compound, system, functional, remark, result
one additional O atom incorporated in an amorphous Ru50Ta50 matrix, "in one cell, at the most stable site, with nearby atoms Ta 2.07, Ta 2.11, Ta 2.12, Ta 2.27, Ta 2.29 Å away, without zero-point energy", DFT (r2SCAN), not checked against measurements; a learned potential made the glass, "E_sol (most stable site, per atom, vs. triplet O2 gas) -3.44 eV"
one additional H atom incorporated in an amorphous MoN matrix, "zero-point energy omitted, average of the model structures", DFT (r2SCAN), not checked against measurements; a learned potential made the glass, "E_sol (most stable site, per atom, vs. H2 gas) -0.33 eV"
one additional C atom incorporated in an amorphous WSi2 matrix, "in one cell, at the most stable site, with nearby atoms Si 1.96, W 2.07, W 2.09, W 2.11, W 2.11 Å away, without zero-point energy", DFT (r2SCAN), not checked against measurements; a learned potential made the glass, "solution energy at the most stable site (per atom, from diamond) 0.44 eV"
one additional N atom incorporated in an amorphous Ta36Si14N50 matrix, "in one cell, at the most stable site, with nearby atoms Si 1.72, Ta 2.01, Ta 2.08, Ta 2.21 Å away, without zero-point energy", DFT (r2SCAN), not checked against measurements; a learned potential made the glass, "E_sol (most stable site, per atom, vs. N2 gas) -1.76 eV"